Calculated properties

Ga substituting for Co (site 5 of 5) in IrCo14Ni [P4/mmm] (1 in 28) was studied in r2SCAN+rVV10 (remark: doubtful), where its net spin magnetization integrated over the cell equals 53.02 μ_B. Within MS-B86bl, a neutral V$_{\mathrm{Cl}}$ center in Cs$_{2}$TeCl$_{4}$Br$_{2}$ [I4/mmm, No. 139] (36-atom cell) is found to have a net spin magnetization integrated over the cell of 0.999 μ_B and a largest atomic spin magnetic moment of 0.365 μ_B. Within DFT (r2SCAN), Fe substituting for Te (site 5 of 5) in In7Te10 [R32] (1 in 20) is found to have a net spin magnetization integrated over the cell of 2 μ_B and a largest atomic spin magnetic moment of 2.983 μ_B. Within DFT (PBEsol), a Cd$_{\mathrm{Hf}}$ center in cotunnite HfO$_{2}$ [Pnma, No. 62] (1 in 8) is found to have a net spin magnetization integrated over the cell of 2 μ_B and a largest atomic spin magnetic moment of 0.338 μ_B. Within DFT (LDA), a Ru$_{\mathrm{Nb}}$ center (site 1 of 2) in β-BiNbO$_{4}$ (1 in 4) is found to have a net spin magnetization integrated over the cell of 3 μ_B and a largest atomic spin magnetic moment of 1.641 μ_B. A neutral Ti$_{\mathrm{i}}$ center in ZnTiNb$_{2}$O$_{8}$ [P2, No. 3] (24-atom cell) was studied in PBEsol+U, where its net spin magnetization integrated over the cell equals 2 μ_B and its largest atomic spin magnetic moment equals 0.808 μ_B. Within DFT (r2SCAN), Nb substituting for Ge in Mg2GeO4 [Imma] (1 in 4) is found to have a net spin magnetization integrated over the cell of 1 μ_B. Within DFT (PBEsol), a neutral Sr vacancy in CsSrF3 [P4/mbm] (30-atom cell) is found to have a net spin magnetization integrated over the cell of 0.000 μ_B and a largest atomic spin magnetic moment of 0.473 μ_B. Within RS-DDH, V substituting for Sn in SrSnS3 [R-3] (1 in 6) is found to have a net spin magnetization integrated over the cell of 1 μ_B and a largest atomic spin magnetic moment of 1.094 μ_B. Within DFT (PBEsol), a neutral V$_{\mathrm{K}}$ center in KCdFCl$_{2}$ [P2$_{1}$/m, No. 11] (30-atom cell) is found to have a net spin magnetization integrated over the cell of 0.994 μ_B and a largest atomic spin magnetic moment of 0.132 μ_B. Within DFT (PBEsol), a neutral V$_{\mathrm{Zr}}$ center in BaZrSiO$_{5}$ [C2/c, No. 15] (32-atom cell) is found to have a net spin magnetization integrated over the cell of 4 μ_B and a largest atomic spin magnetic moment of 0.978 μ_B. A Lu$_{\mathrm{V}}$ center in palmierite-type Ba$_{3}$V$_{2}$O$_{8}$ (1 in 4) was studied in DFT (r2SCAN), where its net spin magnetization integrated over the cell equals 0.000 μ_B. A Ga$_{\mathrm{Hg}}$ center in Mg$_{3}$Cd$_{2}$HgS$_{6}$ [P3m1, No. 156] (1 in 4) was studied in r2SCAN+D4 (remark: doubtful: the moment doesn't fit the electron count, so bands are partly filled on this k-mesh), where its net spin magnetization integrated over the cell equals 0.556 μ_B and its largest atomic spin magnetic moment equals 0.039 μ_B. Within DFT (PBEsol), a Pb$_{\mathrm{Ga}}$ center (site 1 of 2) in Ga$_{3}$Al$_{2}$N$_{5}$ [Imm2, No. 44] (1 in 15) is found to have a net spin magnetization integrated over the cell of 0.926 μ_B and a largest atomic spin magnetic moment of 0.155 μ_B. Bi substituting for Te (site 2 of 3) in Cd4HgSe2Te3 [Cm] (1 in 9) was studied in DFT (LDA) (remark: doubtful: the moment doesn't fit the electron count, so bands are partly filled on this k-mesh), where its net spin magnetization integrated over the cell equals 0.556 μ_B and its largest atomic spin magnetic moment equals 0.087 μ_B. A neutral Rh-on-Ca antisite (site 2 of 2) in Ca3CuRhO6 [C2/c] (44-atom cell) was studied in DFT (r2SCAN) (remark: doubtful: the cells may be in different spin or electronic states, so their differences needn't come from the stated change), where its net spin magnetization integrated over the cell equals 5 μ_B and its largest atomic spin magnetic moment equals 1.152 μ_B.